## Ag2PbSiO4 [Pmmm]
r²SCAN results
remark: doubtful: it includes the strain energy of another functional's geometry
ΔHf: -0.90 eV/atom

## cubic yttrium manganese selenide (Y2Mn2Se7) [Fd-3m]
LDA results
remark: not the ground state; doubtful: it includes the strain energy of another functional's geometry
ΔHf: -1.01 eV/atom

## TiSi2O6 [C2/c]
GGA-PBE results
ΔHf: -2.86 eV/atom

## tetragonal mercury indium sulfide (HgIn2S4) [I-4]
PET-OMat-S (machine-learned potential) results
ΔHf: -0.45 eV/atom